Q: What does DFT-HSE06 give for the (11-20) surface of rhombohedral RbTlI<sub>2</sub> (R3m) (9.8 Å thick film)?
A: The ionization energy is 5.66 eV.

Q: What does DFT-r2SCAN give for tetragonal V<sub>2</sub>Rh<sub>2</sub>In (I4/mmm)?
A: The calculated band gap is 0.00 eV.

Task: estimate the DFT-PBEsol result for a sulfur atom occupying a tellurium lattice site in cubic SnTe (3.7% S doping) (remark: doubtful: the cells may differ in a second way, such as a distortion that only some of them made, so their differences needn't come from the stated change).
Answer: calculated gap between filled and empty levels 0.122 eV

Q: What does DFT-PBEsol give for a neutral platinum vacancy defect (next to 7 Ag and 5 Pt) in monoclinic Pt<sub>7</sub>Ag<sub>5</sub> (P2/m) (24-atom simulation cell, Pt-rich chemical potentials)?
A: The formation energy is 1.02 eV.

Task: estimate the HSE12s result for a (100) film of V2MnPd8 (about 13 Å thick (on the ordered crystal's own axes), with Ag for the outermost Pd).
Answer: density of states within about 0.2 eV of the Fermi level 0.288 states/eV per atom, spin polarisation near the Fermi level 3.12 % and largest spin moment on one atom 4.593 μB

Q: What does DFT-r2SCAN give for CoCu (R3m)?
A: The density of states within about 0.4 eV of the Fermi level is 0.581 states/eV per atom, the spin polarisation near the Fermi level is -53.13 % and the largest spin moment on one atom is 1.940 μB.

Q: What does DFT-HSE06 give for a (100) film of ScRhPtIn (about 11 Å thick, with Cd for the outermost In)?
A: The density of states within about 0.2 eV of the Fermi level is 0.379 states/eV per atom.

Task: estimate the DFT-PBEsol result for monoclinic TiTlSn (P2<sub>1</sub>/m).
Answer: volume 23.4 Å³ per atom

Task: estimate the DFT-PBEsol result for the (11-20) surface of CoNi2Zn (R-3m) (6.3 Å film).
Answer: density of states within about 0.2 eV of the Fermi level 1.085 states/eV per atom, spin polarisation near the Fermi level -61.91 % and largest spin moment on one atom 1.887 μB

Task: estimate the DFT-HSE06 result for the (10-10) surface of rhombohedral Ba<sub>2</sub>Pt<sub>6</sub>GeAs (R-3m) (7.7 Å thick film) (remark: doubtful: it includes the strain energy of another functional's geometry).
Answer: surface energy 0.95 J/m²

Q: What does PET-OMat-S (machine-learned potential) give for rhombohedral CoNiCu<sub>6</sub> (R3m)?
A: The shear modulus (Hill average) is 57.83 GPa, the Young's modulus (Hill average) is 154.3 GPa, the elastic constant C11 is 259.3 GPa, the elastic constant C12 is 116.4 GPa, the elastic constant C13 is 94.48 GPa and the elastic constant C33 is 268.4 GPa.

Q: What does DFT-HSE06 give for a zinc atom occupying an indium lattice site (site 1 of 2) in rhombohedral In<sub>2</sub>Al<sub>5</sub>As<sub>7</sub> (R3m) (1/6 substitution)?
A: The calculated widest gap near the Fermi level is 1.569 eV and the calculated gap between filled and empty levels is 0.000 eV.

Task: estimate the TM result for rhombohedral KBr<sub>3</sub> (R-3m).
Answer: calculated widest gap near the Fermi level 2.171 eV and calculated gap between filled and empty levels 2.171 eV

Task: estimate the DFT-r2SCAN result for cubic NpO (Fm-3m).
Answer: largest spin moment on one atom 3.087 μB

Q: What does DFT-HSE06 give for rhombohedral MgAgCl<sub>3</sub> (R-3)?
A: The volume is 22.8 Å³ per atom.

Q: What does AM05 give for Ba2SrSnO (P4/mmm)?
A: The volume is 30.3 Å³ per atom.